- URh2Ga2 in Fmmm: GGA-PBEsol magnetization M 0.00 μB/atom
- Mn$_{7}$Ga$_{2}$O$_{6}$ in C2/m, no. 12: r²SCAN magnetization M 1.87 μB/atom